PBE0-D3(BJ)//ωB97X-D3(BJ) run on gas-phase dissociative ionization e⁻ + EtCHO → CH3CH2CO⁺ + H + 2 e⁻, parent molecule: propanal finished: thermochemical threshold at 0 K = 10.50 eV
ωB97M-V//ωB97X-D3(BJ) run on the gas-phase dissociative ionization e⁻ + YBr → Y + Br⁺ + 2 e⁻ (remark: not checked against measurements; includes a large, rough spin-orbit shift; an atom's spin-orbit lowering may be too small) finished: thermochemical threshold at 0 K = 16.15 eV
ωB97M-V//ωB97X-D3(BJ) run on gas-phase ion-pair formation e⁻ + Ti(OtBu)3 → Ti(OtBu)2⁺ + OtBu⁻ + e⁻ (remark: not checked against measurements) finished: thermochemical threshold at 0 K = 9.03 eV
PBE0-D3(BJ)//ωB97X-D3(BJ) run on reaction Co(CO)2(NO)(NH3)(g) + e⁻ → Co(CO)2(NH3)⁺(g) + NO⁻(g) + e⁻ (remark: not checked against measurements) finished: thermochemical threshold at 0 K = 7.63 eV
B2GP-PLYP-D3(BJ)//ωB97X-D3(BJ) run on gas-phase dissociative ionization e⁻ + SiCl2(SMe) → SiCl(SMe)⁺ + Cl + 2 e⁻ (remark: not checked against measurements) finished: thermochemical threshold at 0 K = 11.49 eV
ωB97M-V//ωB97X-D3(BJ) run on gas-phase dissociative ionization e⁻ + SnH2(NMe2)2 → SnH(NMe2)2⁺ + H + 2 e⁻ (remark: not checked against measurements) finished: thermochemical threshold at 0 K = 9.30 eV
CCSD(T)//ωB97X-D3(BJ) run on gas-phase dissociative ionization e⁻ + Mg(NH2)(NEtMe) → Mg(NH2) + NEtMe⁺ (rearranged) + 2 e⁻ (remark: not checked against measurements) finished: thermochemical threshold at 0 K = 8.28 eV
ωB97M-V//ωB97X-D3(BJ) run on gas-phase DEA channel GeF(OH)3 + e⁻ → GeF(OH)2 + OH⁻ (remark: not checked against measurements) finished: thermochemical threshold at 0 K = 2.68 eV
ωB97M-V//ωB97X-D3(BJ) run on the gas-phase dissociative ionization e⁻ + Mo(iPrCp) → Mo⁺ + iPrCp + 2 e⁻ (remark: not checked against measurements) finished: thermochemical threshold at 0 K = 9.20 eV
B2GP-PLYP-D3(BJ)//ωB97X-D3(BJ) run on gas-phase dissociative ionization e⁻ + PhCN → Ph⁺ + CN + 2 e⁻, parent molecule: benzonitrile (remark: this method's mean absolute error is over its lab check's limit) finished: thermochemical threshold at 0 K = 14.13 eV
B2GP-PLYP-D3(BJ)//ωB97X-D3(BJ) run on dissociative ionization of gas-phase RuI(CO)2 by electron impact to give Ru(CO)2⁺ + I + 2e⁻ (remark: not checked against measurements) finished: thermochemical threshold at 0 K = 10.49 eV
CCSD(T)//ωB97X-D3(BJ) run on gas-phase dissociative electron attachment e⁻ + GaMe2(O2CH) → GaMe2⁻ + O2CH (remark: not checked against measurements) finished: thermochemical threshold at 0 K = 4.24 eV